HSE06@PBE predicts that beta-NaS (under biaxial strain of +3% in the (11-20) plane, other dimensions fixed) has a theoretical E_gap of 2.2 eV.
B3LYP gives Zr2TiSiO8 (I-4m2) (biaxial ε∥ = +2%, (001) plane) a theoretical E_gap of 5.5 eV.
HSE06@PBE gives a 2D sheet of SnGeS2 (+0.75% in-plane uniaxial strain perpendicular to the shortest lattice vector) a theoretical E_gap of 1.5 eV.
HSE06 hybrid DFT gives InCuGa2O4 (P-6m2) (+1.6% biaxial strain in the (10-10) plane) a theoretical E_gap of 0.0 eV.
r2SCAN meta-GGA gives MnCuF4 (Cmmm) (with the lattice vectors of MnFeF4) a theoretical E_gap of 0.0 eV.
HSE06@PBE gives Ta2O5 (Cmmm) (-1.6% axial strain in the [001] direction) a theoretical E_gap of 4.0 eV. In the lab, unstrained Ta2O5 (phase not stated) shows a band gap of 3.9 eV.
HSE06@PBE gives HfZrO4 (Cmmm) a theoretical E_gap of 5.7 eV.
HSE06@PBE gives In3GaTe2Se2 (P3m1) (biaxial ε∥ = +1.6%, (0001) plane) (remark: doubtful: a single step from semilocal orbitals may not be sound here) a theoretical E_gap of 0.3 eV.